orthorhombic ZrSiSb (space group Pnma, no. 62)
functional: r²SCAN
net magnetic moment μ: 0.0 μB/atom

hexagonal ZnCaSi (space group P63/mmc, no. 194)
functional: r2SCAN+rVV10
maximum directional plasma frequency ω_p,max: 1.68 eV
ħω_p,max − ħω_p,min: 0.42 eV

orthorhombic Sr5Ba (space group Cmmm, no. 65)
functional: r²SCAN
V/N: 58 Å³/atom

trigonal Bi2ZrLi2 (space group P-3m1, no. 164)
functional: r2SCAN+rVV10
crystal density: 7.16 g cm⁻³
atomisation energy per atom: 3.36 eV per atom
DOS at E_F: 0.194 per eV per atom

monoclinic ordered Ga0.5Al0.5PO4 (space group C2, no. 5)
functional: evGW0
calculated band gap E_g: 9.4 eV

BaSrTi2O6 (space group Pmm2)
functional: r²SCAN
remark: without LO-TO splitting
highest-frequency Γ mode without LO–TO splitting: 779 cm^-1

tetragonal WTiK2N4 (space group I-4, no. 82), temperature: 300, bands: hse06, carriers: holes, doping: 19
functional: strained cells' stresses (r2SCAN)
longitudinal elastic modulus (AMSET input): 99 GPa

TaSb (space group P-6m2)
functional: GGA-PBEsol
V/N: 20 Å³/atom

tetragonal BeCd2Si2O7 (space group P-421m, no. 113)
functional: r²SCAN
heat of formation: -2.4 eV per atom

trigonal BeLi6Si2 (space group P3m1, no. 156)
functional: r²SCAN
crystal density: 1.47 g cm⁻³
atomisation energy per atom: 2.71 eV per atom
DOS at E_F: 0.143 per eV per atom

hexagonal Cu3Zr4 (space group P6/mmm, no. 191)
functional: GGA-PBE
net magnetic moment μ: 0.0 μB/atom

cubic ordered Mg0.75Zn0.25O (space group Pm-3m, no. 221)
functional: HSE06
calculated smallest valence-to-conduction band separation at the same k-point: 5.29 eV
crystal density: 4.46 g cm⁻³
energy relative to competing phases: 30 meV per atom

Ru3Rh3Ge8 (space group I-4)
functional: r²SCAN
calculated band gap E_g: 0.0 eV

cubic Pd6MgBSb (space group F-43m, no. 216)
functional: r²SCAN
crystal density: 9.77 g cm⁻³
energy relative to competing phases: 37 meV per atom
atomisation energy per atom: 4.35 eV per atom
DOS at E_F: 0.51 per eV per atom

cubic K2NaB3F12 (space group P213, no. 198)
functional: r2SCAN+rVV10
lowest Γ-point optical vibrational wavenumber: 11 cm^-1
highest phonon frequency at Γ with the non-analytical term correction: 1165 cm^-1

monoclinic DyLiO2 (space group P21/c, no. 14)
functional: r²SCAN
heat of formation: -3.2 eV per atom